First-principles data

crystal, space group, case, method, remark, result
Sn4Cu9Ag3, "Pm, No. 6", +4.5% uniaxial strain parallel to [001], RPBE, doubtful, strain energy 6.098 meV/atom
Al4P2AsSb, P-42m, -2.4% uniaxial strain along [110], GGA-PBE, -, average volume per atom 23 Å³ per atom
HgCdSTe, "R3m, No. 160", under biaxial strain of +1.5% in the (0001) plane, GGA-PBE, -, length of lattice vector a 4.530 Å; unit cell dimension c 21.60 Å; theoretical density 6.135 g/cm³; nearest-neighbor distance averaged over all atoms 2.659 Å; smallest first-neighbour distance of sulfur 2.548 Å; largest S–ligand distance in the first coordination shell 2.716 Å
In7P3Sb4, "Imm2, No. 44", -, MACE-MPA-0 (machine-learned potential), -, formation energy from the elements -0.1 eV atom⁻¹